First-principles data

Hf₅N₄ (space group R3̄m, No. 166), C substitutional on N (site 2 of 2), 1 in 16
functional: r²SCAN+rVV10
substitution energy: 1.23 eV

Ru₄NiAl₃Ge₂ (space group C2/m, No. 12)
functional: r²SCAN
V/N: 13.0 Å³ per atom